DFT results

Q: What does transition-state theory on ωB97M-V//r2SCAN+rVV10 give for the reaction Ru(cymene)(chd) → Ru(cymene)* + chd (Ru(cymene)(chd) = (1,3-cyclohexadiene)(p-cymene)ruthenium) on amorphous Al2O3 with 7.2 OH per 100 Å² of surface (at a gas pressure of 10 Pa, in a 1.11 nm² simulation cell) (remark: r2SCAN+rVV10 missed its lab check on sticking probabilities; a lower path may exist; crowded by its periodic images; includes a surface proton's move; one patch of a glass that a learned potential made; the products lie above the transition state; the saddle may be that of another motion; the slab has a lower form; with estimated vibrations)?
A: The log10 of the rate constant of the reaction from the adsorbed state in s⁻¹ (250 °C) is -3.8.

Task: estimate the ωB97M-V//ωB97X-D3(BJ) result for the gas-phase dissociative electron attachment e⁻ + Rh(acac)(C4H6) → Rh(C4H6)⁻ + acac (acac: acetylacetonato, ligand: butadiene) (remark: not checked against measurements; a ground state's spin is unsure).
Answer: thermochemical threshold energy at 0 K 3.84 eV

Q: What does r2SCAN+rVV10 give for a short-circuited metal-ferroelectric-metal capacitor of P4mm PbTiO3(001) with SrO-terminated SrNbO3(001) as the metal (17 cation planes thick, ending in TiO2, cubic perovskite SrNbO3 strained to fit the film, abrupt single-domain model, planes counted from the interface that the polarization points away from) (remark: not checked against measurements)?
A: The density of states at the Fermi level in cation plane 7 is 0.30 per eV per cation, the density of states at the Fermi level in cation plane 8 is 0.0045 per eV per cation, the density of states at the Fermi level in cation plane 9 is 0.46 per eV per cation, the density of states at the Fermi level in cation plane 10 is 0.0062 per eV per cation, the density of states at the Fermi level in cation plane 11 is 0.65 per eV per cation and the density of states at the Fermi level in cation plane 12 is 0.0090 per eV per cation.

Task: estimate the r2SCAN meta-GGA result for a Ga atom (bonded to 4 O; 3.89 Å from the defect) at interstitial H (charge +1; as a hydroxyl; nearest metals Zn at 2.5 Å, Ga at 2.7 Å, In at 2.8 Å, Zn at 2.9 Å and Zn at 3.0 Å) in amorphous InGaZnO4 of low density (5.53 g/cm³) (remark: not checked against measurements; a learned potential made the glass; without the cell's charged background, about 0.2 eV higher per unit of positive charge; with the core hole its sign may differ).
Answer: initial-state Ga 1s binding-energy shift (relative to its element's mean in the defect-free film) 0.36 eV and initial-state Ga 1s binding-energy shift (relative to the same atom without the defect) 0.12 eV

Q: What does transition-state theory on optB88-vdW//r2SCAN+rVV10 give for the reaction HfCp(NMe2)3 → Hf(C5H5)(NMe2)2* + NMe2* (HfCp(NMe2)3 = (cyclopentadienyl)tris(dimethylamido)hafnium) at a full inhibitor layer of C6H6 (bound by C6H6 → C6H6*; 2.5 per nm²) on clean Ru(0001) surface (at a gas pressure of 10 Pa, in a 1.57 nm² simulation cell) (remark: not checked against measurements; includes a rearrangement of the surface; the inhibitors move aside, over an unknown barrier; with estimated vibrations)?
A: The log10 of the rate constant of the reaction from the adsorbed state in s⁻¹ (250 °C) is -13.1.

Task: estimate the r2SCAN meta-GGA result for PbAgLu (P-62m, hexagonal).
Answer: lattice constant a 7.411 Å and lattice constant c 4.467 Å

Task: estimate the DFT (PBEsol) result for an interstitial W atom (W_i) in cubic GaAs (neutral charge state) (remark: from a small supercell, whose images affect the defect strongly; the force constants are rough).
Answer: stretching force constant between W and Ga (the 4 nearest Ga) 5.2 eV/Å² and stretching force constant between W and As (the 6 nearest As) 2.4 eV/Å²

Task: estimate the r2SCAN-D4/SMD//B3LYP-D4 result for the aqueous reaction HF + SiF3(SiH3) → SiF4 + SiH4 (undissociated molecules at 1 mol/L in pure water, no explicit solvent) (remark: checked against only a few measurements; the continuum hydrates HF too weakly).
Answer: Gibbs energy of reaction at 25 °C -132.9 kJ/mol